wz-GaN:Sr,Ti with 12.5% Sr and 12.5% Ti as percentages of all cation sites, zero stress, single Ga36Sr6Ti6N48 SQS, homogeneous polarization switching via the nonpolar h-BN-like phase by LDA (remark: not checked against measurements) → polarization reversal barrier 333.8 meV per formula unit, total energy change on polarization reversal with the dopant configuration frozen -3.2 meV per formula unit, spontaneous polarization Ps (half the switched charge along c) 125.4 μC/cm²
polar Pca2₁ HfO2 containing Mg on 3.12% of cation sites together with compensating O-site vacancies on 1.56% of O sites, (111) epitaxial film, biaxial strain of -2%, alloy modelled by one Hf31MgO63 SQS, spatially uniform switching by oxygen transit through the metal planes, via Pbcm by LDA (remark: not checked against measurements) → polarization reversal barrier 142.9 meV per formula unit, total energy change on polarization reversal with the dopant configuration frozen 0.5 meV per formula unit, spontaneous polarization Ps (half the switched charge along c) 65.1 μC/cm²
Sn-doped polar orthorhombic (Pca2_1) HfO2 with Sn on 3.12% of the cation sites and uncompensated vacancies on 1.56% of the O sites, stress-free, single Hf31SnO63 special quasirandom structure, collective polarization reversal through the nonpolar tetragonal intermediate by LDA (remark: not checked against measurements) → polarization reversal barrier 70.5 meV per formula unit, total energy change on polarization reversal with the dopant configuration frozen 29.5 meV per formula unit, spontaneous polarization Ps (half the switched charge along c) 52.6 μC/cm²
Al0.75Sc0.25N (wurtzite), In content 2.08% of cation sites, zero stress, single Al35Sc12InN48 SQS, homogeneous polarization switching via the nonpolar h-BN-like phase by r2SCAN+rVV10 (remark: not checked against measurements) → polarization reversal barrier 128.6 meV per formula unit, total energy change on polarization reversal with the dopant configuration frozen 7.3 meV per formula unit, spontaneous polarization Ps (half the switched charge along c) 117.6 μC/cm²
Al-substituted polar orthorhombic HfO2 with Al on 6.25% of cation sites, having compensating vacancies on 1.56% and uncompensated vacancies on 1.56% of its O sites, stress-free, single Hf30Al2O62 special quasirandom structure, collective polarization reversal through the Pbcm intermediate with oxygen crossing the cation planes by PBEsol (remark: not checked against measurements) → polarization reversal barrier 157.1 meV per formula unit, total energy change on polarization reversal with the dopant configuration frozen 32.2 meV per formula unit, spontaneous polarization Ps (half the switched charge along c) 70.2 μC/cm²
AlN (wurtzite), In content 50% of cation sites, zero stress, single Al24In24N48 SQS, homogeneous polarization switching via the nonpolar h-BN-like phase by PBEsol (remark: not checked against measurements) → polarization reversal barrier 313.9 meV per formula unit, total energy change on polarization reversal with the dopant configuration frozen 1.0 meV per formula unit, spontaneous polarization Ps (half the switched charge along c) 120.2 μC/cm²
Pca2₁ HfO2, (001) film biaxially strained by -1%, P reversal in 32 f.u., lowest path found, path unconstrained by r2SCAN (remark: not checked against measurements) → polarization reversal barrier 35.7 meV per formula unit
polar Pca2₁ phase of ZrO2 with 3.12 cat.% La and 3.12 cat.% Ta, stress-free, single Zr30LaTaO64 special quasirandom structure, collective polarization reversal through the Pbcm intermediate with oxygen crossing the cation planes by HSE06 on r2SCAN+rVV10 geometries (remark: not checked against measurements) → polarization reversal barrier 159.4 meV per formula unit